Computed values

[optB88-vdW] GeSi3O8 (Immm, orthorhombic), -1.5% (010) biaxial strain: CBM effective mass = 0.45 mₑ
[DFT (LDA)] HfZrS3Se (P3m1, trigonal), uniaxial strain ∥ [0001]: -1%: CBM effective mass = 0.48 mₑ